Computed values

Ca2MoO6Ta (P21/m)
functional: HSE06 hybrid DFT
calculated band gap: 2.17 eV

LiNb7O12 (P21/c)
functional: r²SCANh
calculated band gap: 0.81 eV